Simulation summary

## La6AlBi (P4/mmm), neutral V_La center (next to 2 Al, 2 Bi and 8 La), 32-atom cell, from the pure elements
r2SCAN results
E_f: 0.81 eV

## Bi4S3Te3 (Cm), neutral S_Te center (site 2 of 3), 30-atom cell, from the pure elements
r²SCAN+rVV10 results
remark: doubtful: it includes the strain energy of another functional's geometry
E_f: -0.24 eV